Computed values

Q: What does r2SCAN+rVV10 give for intermetallic BaIr2 (P6/mmm)?
A: The heat of formation is -0.10 eV/atom.

Q: What does r2SCAN give for the lithium aluminum niobium oxide Li3Al2Nb3O12 (R3)?
A: The theoretical density is 4.56 g/cm³, the energy relative to the most stable decomposition products is 46 meV/atom and the atomization energy per atom is 6.15 eV/atom.

Task: estimate the r2SCAN+rVV10 result for the niobium sulfide NbS3 (Pnma).
Answer: heat of formation -0.94 eV/atom

Q: What does r2SCAN give for intermetallic MoZnGa2 (I4/mmm)?
A: The average volume per atom is 14.6 Å3/atom.